DFT results

Formula	Space group	Method	Remark	Result	measured
Fe3O2(BO3)	P2/m, No. 10	r2SCAN+U, by a search for non-collinear orders	-	total magnetic moment allowing for noncollinear order 0.50 μB per formula unit	-
(110) CuAlSi2N4 surface	I-4, No. 82	r²SCAN	-	IP 5.10 eV	-
CaLaSc2Ta4O12	Pmmm, No. 47	r2SCANh	-	magnetic moment per atom 0.00 Bohr magnetons per atom	-
CuFeNbO6	P222, No. 16	r2SCAN+U	-	largest local moment 3.36 μ_B; volume magnetization μ0M 0.00 T; ferromagnetic stabilization energy relative to the lowest competing magnetic order -13 meV per magnetic atom	-
LuAg3Br6	P21/c, No. 14	r2SCAN+rVV10	-	atomic volume 26.3 A^3/atom	-
MnFeSi5	P21/m, No. 11	r²SCAN	the magnetic order is undecided	magnetic moment per atom 0.04 Bohr magnetons per atom	-
beta-lithium orthovanadate	-	DD-r2SCANH	-	difference between the lowest direct and fundamental band gaps (E_dir − Eg) in DD-r2SCANH 0.07 eV	-
ErZrSbO5	P21/c, No. 14	r2SCAN+rVV10	4f moments left out	magnetic moment per atom 0.00 Bohr magnetons per atom	-
Chevrel-phase YMo6Se8	-	r²SCAN	-	magnetic moment per atom 0.00 Bohr magnetons per atom	-
Co8Ni15B6	Fm-3m, No. 225	r²SCAN	-	modulus of rigidity (G) 103 GPa; Young's modulus 269 GPa	-
ScGaSiO5	C2/m	r²SCAN	-	atomic volume 13.0 A^3/atom	-
Sc3Co4Pd2In2Sn	Immm, No. 71	r²SCAN	-	computed Eg 0.00 eV	-
MnWO4(SeO3)	R-3m, No. 166	r2SCAN+U+rVV10	-	magnetic moment per atom 0.00 Bohr magnetons per atom	-
CaMgGe2	I4/mmm, No. 139	r²SCAN	-	ρ_calc 4.15 g cm⁻³; decomposition energy ΔEd (compound minus competing phases) 251 meV atom⁻¹; energy of cohesion 3.17 eV/atom; N(EF) 0.42 per eV per atom	-
boron bismuthide	P21/m, No. 11	r2SCAN+rVV10	-	magnetic moment per atom 0.00 Bohr magnetons per atom	-
Cs3CdO2(NO3)	P-1, No. 2	HSE	-	computed min. direct gap 2.33 eV; computed fundamental gap including spin–orbit effects 2.33 eV	-
InSbO3	P21/c, No. 14	r2SCAN+rVV10	-	ρ_calc 6.73 g cm⁻³; energy of cohesion 4.45 eV/atom	-
Al2GeSb2	P-421m	r2SCAN+rVV10	-	computed Eg 0.57 eV	-
orthorhombic cobalt diselenide	-	r2SCAN+rVV10	-	ρ_calc 6.99 g cm⁻³; decomposition energy ΔEd (compound minus competing phases) -46 meV atom⁻¹; energy of cohesion 3.83 eV/atom; N(EF) 0.29 per eV per atom	density = 7.23 g/cm³ (hastite (marcasite type))
NaV3S6	P-1, No. 2	r²SCAN	-	largest local moment 1.27 μ_B; volume magnetization μ0M 0.00 T; magnitude of the spin polarisation P at the Fermi energy 0.00 %	-
V4O5	P41, No. 76	r2SCAN+U	-	atomic volume 10.5 A^3/atom	-
Yb8CoBi3N3	P4/mmm, No. 123	r2SCAN+rVV10	-	enthalpy of formation -1.16 eV/atom	-
(105) CrTa2O7 surface	I-4m2, No. 119	r²SCAN	-	γ_surf 1.11 J/m2	-
LaBi2ScO6	I4mm, No. 107	r2SCAN+rVV10	-	ρ_calc 7.51 g cm⁻³; decomposition energy ΔEd (compound minus competing phases) 90 meV atom⁻¹; energy of cohesion 5.60 eV/atom	-
TiRu2O7	P21212, No. 18	r2SCAN+rVV10	-	enthalpy of formation -1.76 eV/atom	-
TbInSiO5	P21/c, No. 14	r2SCAN+rVV10	-	atomic volume 11.9 A^3/atom	-
Nb3NiSi2	I4/mmm	r²SCAN	-	enthalpy of formation -0.61 eV/atom	-
LiSr8Ti4Os3O24	Pm-3m	r2SCAN+U	-	computed Eg 0.00 eV	-
LiCu3Mn5O12	I212121	r2SCAN+U	-	ρ_calc 5.15 g cm⁻³; decomposition energy ΔEd (compound minus competing phases) 16 meV atom⁻¹	-
MgRu2O5	C2/m, No. 12	r²SCAN	-	largest local moment 0.93 μ_B; volume magnetization μ0M 0.00 T; magnitude of the spin polarisation P at the Fermi energy 0.00 %	-
(10-14) CuZr2N3 surface	R-3m, No. 166	r²SCAN	-	IP 4.24 eV	-
Mn3Au	Fm-3m, No. 225	r²SCAN	-	magnetic moment per atom 1.07 Bohr magnetons per atom	-